DFT results

Crystal & Space group & Case & Functional & Volume per atom [Å³/atom] \\
\hline
magnesium germanium nitride & P3m1 & under uniaxial strain of +1.6% in the [0001] direction & PET-OMat-S (machine-learned potential) & 12.5 \\